First-principles data

gaseous Si(CH2tBu)(NMe2)3 was studied in PBE0-D3(BJ), where its molecular dipole moment equals 0.42 D, its highest occupied molecular orbital (HOMO) energy equals -5.71 eV, its calculated ε$_{LUMO}$ − ε$_{HOMO}$ equals 5.43 eV, its zero-point vibrational energy equals 1049.9 kJ/mol, its S⦵(298 K) equals 611 J/(mol K) and its harmonic vibrational frequency of the most intense IR band equals 1018 cm^-1.
hafnium oxide (space group P2$_{1}$/c) (monoclinic baddeleyite phase, a < b < c, β = 100°, [101] tension, all other stress components relaxed) was studied in DFT-r2SCAN, where its transverse strain perpendicular to the loading direction and to [010] at 6.2% tensile strain equals -1.5 % and its transverse strain perpendicular to the loading direction and to [010] at 7.5% tensile strain equals -1.7 %.
Within transition-state theory on HSE06-D3(BJ)//r2SCAN+rVV10, bis(cyclopentadienyl)dimethylhafnium adsorbed on a full inhibitor layer of bis(dimethylamino)dimethylsilane (bound by SiMe2(NMe2)2 + H* → SiC4H12N* + C2H7N; 2.1 per nm²) on a-SiO$_{2}$ (4.1 OH/nm²) (1.45 nm² supercell, gas pressure 10 Pa) (remark: not checked against measurements; one patch of a glass that a learned potential made; the slab has a lower form; with estimated vibrations) is found to have a base-10 logarithm of the equilibrium fractional coverage of the intact adsorbate at 250 °C, without reactions of -5.9.
An O atom (neighbours Ga at 1.85 Å (which has 3 O), Zn at 2.01 Å (4 O), Zn at 2.06 Å (4 O), Zn at 2.08 Å (4 O); 2.84 Å from the defect) at an O vacancy (charge +1; the missing O was bonded to 2 Ga and 1 Zn; nearest metals Ga at 1.6 Å, Ga at 1.9 Å, Zn at 2.2 Å, Zn at 3.0 Å and Zn at 3.4 Å) in Ga-Zn-O in the amorphous phase (Ga:Zn at. ratio 1:5) was studied in DFT-r2SCAN (remark: not checked against measurements; a learned potential made the glass; the structure isn't a minimum in HSE06; this form is never the stable one in HSE06), where its isotropic ¹⁷O hyperfine constant a$_{iso}$ equals -27.9 MHz, its ¹⁷O hyperfine tensor eigenvalue closest to zero equals -18.0 MHz, its ¹⁷O hyperfine principal value (intermediate in magnitude) equals -18.1 MHz and its ¹⁷O hyperfine principal value (largest in magnitude) equals -47.7 MHz.